{"compound": "near-interface B_C defect in SiO2/4H-SiC(11-20)", "system": "2.2 Å into the 4H-SiC from interface 1", "method": "r2SCAN meta-GGA", "remark": "one site in one model; a metastable level in HSE06; includes a wider rearrangement of the stack; the same calculation in HSE06 missed its lab check", "transition level above valence band of 4H-SiC (+1/0) [eV]": 0.77, "transition level above valence band of 4H-SiC (0/-1) [eV]": 0.73}